Computed values

1. tetragonal SrCaHfTaO6 [I-4, tetragonal]: DFT (PBEsol) formation energy per atom -3.19 eV per atom